reaction Ru(cymene)(chd)* + O* → Ru(cyclo[CH2CHCHCHCHCH])(cymene)* + OH* on Ru(10-11), chd: 1,3-cyclohexadiene, cymene: p-cymene
functional: harmonic transition-state theory on rev-vdW-DF2
remark: this method missed its lab check on barriers; an adsorbate's ring lies on the surface, and has nearly left its metal
log10 of the backward rate constant in s⁻¹ (300 °C, per site at unit coverages): -28.1

the reaction H2O2* → OOH* + H* on Rh(111) precovered with 9.9 CO per nm², 1.01 nm² cell
functional: harmonic transition-state theory on r²SCAN+rVV10//rev-vdW-DF2
remark: the same calculation in rev-vdW-DF2 missed its lab check on clean surfaces' barriers; an adsorbed state may be short-lived; the slab's lower magnetic state isn't used
log10 of the backward rate constant in s⁻¹ (300 °C, per site at unit coverages): 6.9

the reaction acac* → CH3C(O)CC(CH3)O* + H* on Co/Si-terminated CoSi2(110), acac: acetylacetonate
functional: harmonic transition-state theory on optB88-vdW//rev-vdW-DF2
remark: the same calculation in rev-vdW-DF2 missed its lab check on barriers; the surface itself rearranges
log10 of the backward rate constant in s⁻¹ (300 °C, per site at unit coverages): 9.4

reaction Mo(C6H6)2* + O* → Mo(C6H6)* + cyclo[CH(O)CHCHCHCHCH]* on Mo(110)
functional: harmonic transition-state theory on rev-vdW-DF2
remark: this method missed its lab check on barriers; an adsorbate's ring lies on the surface, and has nearly left its metal; the path may rise further; only an estimate, as no saddle converged
log10 of the backward rate constant in s⁻¹ (300 °C, per site at unit coverages): -11.0

reaction Ni(cyclo[CCHCHCHCH])(NO)* → Ni(NO)* + cyclo[CCHCHCHCH]* on Ni/Si-terminated NiSi(010) (axes b < a < c)
functional: harmonic transition-state theory on optB88-vdW//rev-vdW-DF2
remark: the same calculation in rev-vdW-DF2 missed its lab check on barriers
log10 of the backward rate constant in s⁻¹ (300 °C, per site at unit coverages): 11.6